Computed values

Calculations on the gas-phase reaction Ru(iPr-amd)2 → Ru(iPr-amd) + iPr-amd (iPr-amd: N,N'-diisopropylacetamidinato) with ωB97M(2)//PBE0-D3(BJ) (remark: not checked against measurements; a ground state's spin is unsure) yield a bond dissociation enthalpy at 298 K of 453.8 kJ/mol.

Calculations on the gas-phase ion-pair formation e⁻ + Ga(EtCp)Me2 → GaMe2⁺ + EtCp⁻ + e⁻ with ωB97M-V//ωB97X-D3(BJ) (remark: not checked against measurements) yield a thermochemical threshold energy at 0 K of 7.10 eV.